According to r²SCAN, NbSiC2 in P3m1 (+2% biaxial strain in the (0001) plane) has a mean atomic volume of 13 Å3/atom.